First-principles data

B3NPAs (space group #156) by revTPSS (remark: doubtful: it includes the strain energy of another functional's geometry) → formation energy from the elements 0.00 eV/atom
Ge5Sn7 (space group #25) by AM05 (remark: doubtful: it includes the strain energy of another functional's geometry) → formation energy from the elements 0.05 eV/atom